DFT results

| crystal | system | functional | Sr–C interatomic distance (central atom to ligand) [Å] | angle C-Sr-C [degrees] |
|---|---|---|---|---|
| gaseous SrMe2⁻ | doublet, anion of: dimethylstrontium | ωB97X-D3(BJ) | 2.599 | 113 |